Simulation summary

crystal; space group; functional; remark; mixing energy relative to MgInCl3 and MgInBr3 in the Pm-3m structure [meV/atom]
MgInBr2Cl; P4/mmm; SevenNet-0 (machine-learned potential); doubtful: the cell and its end members may not have kept one structure; -5.574